## khatyrkite (Al2Cu), +2.4% equibiaxial strain in (100), other strain components zero
r²SCAN+D3(BJ) results
electronic DOS in a window of about ±0.2 eV centered on the Fermi energy: 0.327 states/eV per atom
energy relative to the unstrained structure: 13.21 meV per atom
mean biaxial stress (tension positive): 5.892 GPa

## Ti3Ni4 intermetallic (I4/mmm, #139)
hybrid DFT (HSE06) results
E_f: -0.3 eV/atom